First-principles data

ferroelectric Pca2_1 Hf<sub>0.5</sub>Zr<sub>0.5</sub>O<sub>2</sub>(001) film sandwiched between Mo(110) electrodes under short-circuit conditions, 8 cation planes, ordered alloy, bcc Mo strained to fit, abrupt single-domain slab, polarization taken from cubic fluorite, bottom to top, H interstitial sitting between cation planes 1 and 2 from the bottom, one per 79 Å², neutral cell by r²SCAN+rVV10 (remark: not checked against measurements) → distance from the added H to the nearest Zr (after relaxation) 2.40 Å, distance from the added H to the nearest O (after relaxation) 0.99 Å, distance from the added H to the nearest Hf (after relaxation) 2.45 Å